Computed values

wurtzite beryllium monoxide, B substitutional on Be (B$_\text{Be}$), charge -1 by r2SCAN meta-GGA (remark: such values missed their lab check, which had only other elements; functionals differ on Be's initial-state shifts) → mean initial-state Be 1s binding energy shift of 2 atoms at 1.8 Å from the defect centre, relative to the pristine crystal -0.89 eV, mean initial-state Be 1s binding energy shift of 2 atoms at 2.4 Å from the defect centre, relative to the pristine crystal -0.27 eV, mean initial-state Be 1s binding energy shift of 2 atoms at 2.7 Å from the defect centre, relative to the pristine crystal -0.54 eV, mean initial-state Be 1s binding energy shift of 2 atoms at 2.8 Å from the defect centre, relative to the pristine crystal -0.49 eV, initial-state chemical shift of the beryllium 1s binding energy for one atom 3.3 Å from the centre of the defect, referenced to the perfect lattice -0.97 eV, mean initial-state Be 1s binding energy shift of 2 atoms at 3.4 Å from the defect centre, relative to the pristine crystal -1.00 eV